Mn₂FeNi (Pmm2, orthorhombic), at p = 4 GPa by r2SCAN+rVV10 -> density of states within about 0.2 eV of the Fermi level 1.026 states/eV per atom, mean Fermi velocity 2.351 10⁵ m/s
ZnGeAs₂ (R3m, rhombohedral) by r2SCAN -> density of states within about 0.2 eV of the Fermi level 0.126 states/eV per atom, energy relative to the I-42d structure 71.39 meV/atom